When TaIrSi (tantalum iridium silicide) [F-43m] ((001) plane strained biaxially by -1.5%) is calculated with WC, the calculated direct gap Eg,dir is 1.196 eV.
We ran HSEsol on GaAlN2 [Pmmn] (at 4 GPa) and found that its calculated direct gap Eg,dir is 3.876 eV.
We ran DFT-HSE06 on MgPbHg2S4 (magnesium lead mercury sulfide) [Cm] and found that its calculated direct gap Eg,dir is 1.643 eV and its direction-averaged hole mass mh (harmonic mean) is 0.840 mₑ.
When RbTlSn2Cl6 (rubidium thallium tin chloride) [R3] is calculated with DFT-HSE06, the calculated direct gap Eg,dir is 3.954 eV, the direction-averaged hole mass mh (harmonic mean) is 0.807 mₑ, the arithmetic mean of the Voigt and Reuss shear moduli is 2.19 GPa, the Young's modulus E in the Hill approximation is 5.64 GPa, the elastic stiffness c11 is 10.76 GPa and the elastic stiffness c12 is 6.19 GPa.
We ran DFT-PBEsol on scheelite-type BaWO4 [I41/a] ((001) plane strained biaxially by -3%, remaining dimensions unchanged) and found that its calculated direct gap Eg,dir is 4.803 eV.
We ran r²SCAN+SOC on Au2CaSnS3Te [Cm] and found that its calculated direct gap Eg,dir is 1.334 eV.
We ran DD-r²SCANH on SrGeSO6 [P312] and found that its calculated direct gap Eg,dir is 7.599 eV.
When Al2BP3 [I-4m2] is calculated with DFT (LDA), the calculated direct gap Eg,dir is 0.849 eV.